Simulation summary

When a bilayer of GaSe-type GaInSe2 (Se-Ga-In-Se from the bottom) on SnSe2 midway between AbC AccA and AbC BaaB stacking (sites lettered from the bottom, anions in capitals, strained to a common lattice) is calculated with DFT (LDA) (remark: not checked against measurements), the energy relative to AbC AccA stacking is 21.80 meV per unit cell, the interlayer spacing between the facing atomic planes is 3.078 Å and the electrostatic potential step (vacuum above minus below) is -165.5 mV.

We ran r²SCAN+rVV10 on a Ti atom (bonded to 4 I, and to 4 Ir of the surface) of intact adsorbed TiI4 on clean (111) surface of iridium (adsorbed at a surface density of 0.98 × 10¹⁴ per cm²) (remark: partly dissociated, with a bond stretched by over 18%; at best metastable, as a reacted form is lower) and found that its shortest bond length Ti-I is 2.75 Å, its longest bond length Ti-I is 3.20 Å, its shortest bond length Ti-Ir (to the surface) is 2.30 Å, its longest bond length Ti-Ir (to the surface) is 3.13 Å and its height above the adsorbate-free surface's top heavy atom is 2.0 Å.

We ran rev-vdW-DF2 on F absorbed interstitially beneath the Si/Ti mixed-terminated (131) surface of C54-type TiSi2 (axes a < b < c, the most weakly bound atom of an adsorbed layer of 5.4 F atoms/nm² (4 per cell), with the others left on the surface, most stable site up to 2.15 Å deep) and found that its vibrational frequency of F in the fixed host (lowest of three modes) is 185 cm⁻¹, its vibrational frequency of F in the fixed host (middle of three modes) is 290 cm⁻¹ and its vibrational frequency of F in the fixed host (highest of three modes) is 374 cm⁻¹.

We ran RPBE on r²SCAN geometries on interstitial Cu diffusion in zirconium disilicide (ZrSi2) (Cmcm) (cell edges c, a, b in order of increasing length) (remark: not checked against measurements) and found that its migration barrier (within the (010) plane) is 2.10 eV, its upper bound on the migration barrier (in all three dimensions) is 4.00 eV and its solution energy at the highest saddle (against bulk Cu) is 2.83 eV.

When the reaction HF(g) → F(surface) + 1/2 H2(g) on W(100) slab, initially bare, with F surface coverage of 10.0 atoms per square nanometre (0.80 nm² surface cell) is calculated with RPBE//r²SCAN+rVV10 (remark: r2SCAN+rVV10 missed its lab check; r2SCAN+rVV10's magnetism here may be an artefact), the mean reaction energy (from zero up to this coverage) is -1.57 eV.

We ran DFT (r2SCAN) on a Ga atom (bonded to 4 O; 3.10 Å from the defect) at interstitial H (charge +1; as a hydroxyl; nearest metals Zn at 2.4 Å, Zn at 2.5 Å, Zn at 2.5 Å, Ga at 3.0 Å and Zn at 3.0 Å) in amorphous ternary oxide containing gallium and zinc in a mole ratio of 1 to 1 (remark: not checked against measurements; a learned potential made the glass; without the cell's charged background, about 0.2 eV higher per unit of positive charge; with the core hole its sign may differ) and found that its initial-state Ga 1s binding-energy shift (relative to its element's mean in the defect-free film) is -0.47 eV and its initial-state Ga 1s binding-energy shift (relative to the same atom without the defect) is 0.17 eV.

We ran PBEsol ΔSCF on r²SCAN+rVV10 geometries on an O atom (in Cl2MoO2; bonded to Mo) of reacted MoO2Cl2 (turned into BrCl2MoO2 (with Br from the slab, on Si)) on Si(100)-(2×1) with two Br atoms per dimer, one at each end (adsorbed at a surface density of 0.85 × 10¹⁴ per cm²) (remark: not checked against measurements; other products may be lower; less sure, as electrons probably drifted into a level that the hole pulls down) and found that its core-level O 1s binding-energy shift (relative to O bonded to Mo in gaseous MoO2Cl2) is -1.99 eV.

When a shorted metal-ferroelectric-metal structure of Pca2_1 Hf0.5Zr0.5O2(001) with Mo(110) as top and bottom electrodes (8 cation planes thick, ordered alloy, bcc Mo strained to fit the film, abrupt single-domain model, polarization counted from cubic fluorite, with 1/6 O removed for each outermost cation at its top interface, at the top electrode) is calculated with r²SCAN+rVV10 (remark: this method missed its lab check; includes any change in the interface's bonding), the change in the electron barrier on polarization switching (pointing away from the electrode minus toward it) is 0.01 eV and the effective screening length is 0.001 Å.

When the reaction O-AlMeCl* + O3 → O-AlCl(OOOMe)* (oxidant's insertion; following O-H* + AlMe2Cl → O-AlMeCl* + CH4; the grafted Al is bonded to one O and two OH of the surface) on hydroxylated (0001) surface of α-Al2O3 with a bridging OH density of 15.3 nm⁻² (1.37 nm² surface cell) is calculated with RPBE//r²SCAN+rVV10 (remark: not checked against measurements), the reaction energy (from the separated reactants to the product) is -2.55 eV and the reaction energy (from the separated reactants to the product, at the best site found) is -2.79 eV.

When the wet-chemical oxidation of the Ge-Ge bond in a Ge(GeH3)(OH)F-GeH3 cluster representing germanium by aqueous PAA (peracetic acid) (reactants plus 3 explicit H2O, etchant conc. 1 M, multistep oxidative route) is calculated with LC-ωPBE-D3(BJ)/SMD//B3LYP-D4 (remark: this method missed its lab check), the Gibbs energy of the reactant complex relative to the separated reactants (25 °C) is 16.1 kJ/mol, the Gibbs energy of the first transition state relative to the separated reactants (Ge-O forms and 3 H transfers, 25 °C) is 53.1 kJ/mol, the Gibbs energy of the intermediate relative to the separated reactants (adduct, 25 °C) is 47.0 kJ/mol, the Gibbs energy of the second transition state relative to the separated reactants (Ge-O forms, Ge-Ge breaks, O-O breaks and H transfer, 25 °C) is 127.2 kJ/mol and the Gibbs energy of the product complex relative to the separated reactants (25 °C) is -366.7 kJ/mol.

When Fe_Si at the C-core 30° Shockley partial in the basal plane of silicon carbide (SiC) (P63mc) (4H polytype, Burgers vector 1/3⟨1-100⟩, line along ⟨11-20⟩, glide plane (0001), core structure: glide set, with its core atoms paired along the line, one defect per 12.3 Å of line) is calculated with dielectric-dependent r²SCAN hybrid on r²SCAN geometries (remark: the same calculation in r2SCAN missed its lab check in Si), the binding energy to the dislocation (positive if they attract, charge -1) is 0.74 eV.

When gaseous ZnMe(SMe) (name: (methanethiolato)(methyl)zinc) is calculated with binary-encounter-Bethe (BEB) theory on Hartree-Fock orbitals with an ωB97M-V threshold (remark: this method missed its lab check), the peak total electron-impact ionization cross section is 12.6 Å².